{"compound": "beta-Sn", "space_group": "I41/amd", "system": "mu star: 0.09", "observed": "superconducting temperature 3.72 K (β (white tin))", "method": "isotropic Eliashberg theory in PBEsol", "superconducting temperature by isotropic Eliashberg theory [K]": 4.1, "superconducting gap [meV]": 0.670}